Rb2LiFeF6 [Fm-3m] was studied in derived from harmonic phonons (r2SCAN+U, with PBE+U's Born charges), where its r2SCAN+U lattice heat capacity per unit volume at 298 K in the harmonic approximation equals 2.66 MJ/(m³·K). Within r²SCAN, BaAuGe [P63/mmc] is found to have a ρ of 7.98 g/cm³, a decomposition energy (negative if stable) of 35 meV per atom, a cohesive energy of 3.84 eV per atom and a total density of states (TDOS) at E_F of 0.77 per eV per atom. Within DFT-LDA, SrB2S4 [Cc, #9] is found to have a calculated band-gap energy of 2.01 eV. Within GGA-PBEsol, NiGa [P6/mmm, #191] is found to have a ρ(300 K) for 8 nm × 8 nm wire of 6.6 μΩ cm. LiLaF4 [I4_1/a, #88] was studied in r²SCAN, where its pressure derivative of the average refractive index (dn/dP) equals 3.69 10⁻³ per GPa, its largest stress-optical coefficient equals 8.03 per TPa, its largest longitudinal-mode acousto-optic figure of merit equals 1.21 10⁻¹⁵ s³/kg and its max. Brillouin FOM (n⁷p²/ρv) equals 35.7 10⁻⁹ m² s/kg. Li5Tl2Pb4 [Immm, #71] was studied in r2SCAN+rVV10, where its ρ equals 8.59 g/cm³, its decomposition energy (negative if stable) equals 34 meV per atom, its cohesive energy equals 2.53 eV per atom and its total density of states (TDOS) at E_F equals 0.34 per eV per atom. In experiments on TlMnCl3 (phase not stated), the ordered moment is 4.7 μB (for Mn, 77 K). Within r2SCAN+U+rVV10, cubic perovskite TlMnCl3 [Pm-3m] is found to have a largest atomic magnetic moment of 4.42 Bohr magnetons, a μ_0M_s of 0.00 T and an E(lowest non-FM order) − E(FM) of -49 meV per magnetic atom. CsCd2As2 [I4/mmm, #139] was studied in GGA-PBEsol, where its cell volume per atom equals 27.7 Å³/atom. Within r²SCAN, La2RuCuH2 [R3m, #160] is found to have a calculated band-gap energy of 0.00 eV. ThRhGa [P-62m, #189] was studied in r²SCAN, where its formation energy equals -0.95 eV per atom. Measurements on PdSe2 (distorted pyrite-type orthorhombic, Pbca) find a density of 6.77 g/cm³. Within r2SCAN+rVV10, pyrite-type palladium diselenide is found to have a ρ of 7.35 g/cm³, a decomposition energy (negative if stable) of 27 meV per atom, a cohesive energy of 3.58 eV per atom and a total density of states (TDOS) at E_F of 0.59 per eV per atom. Within r²SCAN, Na2MgNiAs2 [P4/nmm, #129] is found to have a ρ of 3.81 g/cm³, a cohesive energy of 2.97 eV per atom and a total density of states (TDOS) at E_F of 0.293 per eV per atom. In experiments on NaGaO2 (Pna21), the density is 3.91 g/cm³ (β-NaFeO2 type). sodium gallate (NaGaO2) [Pna2_1, #33] was studied in r²SCAN, where its ρ equals 3.95 g/cm³, its decomposition energy (negative if stable) equals -118 meV per atom and its cohesive energy equals 4.46 eV per atom. lithium tetraiodogallate (LiGaI4) [Pc, #7] was studied in r2SCAN+rVV10, where its net magnetization equals 0.00 μB/atom. BaSiN2 [Cmce] was studied in r²SCAN, where its ρ equals 5.27 g/cm³, its decomposition energy (negative if stable) equals -133 meV per atom and its cohesive energy equals 5.44 eV per atom. thorium oxytelluride (ThOTe) [P4/nmm, #129] was studied in r²SCAN, where its formation energy equals -2.90 eV per atom.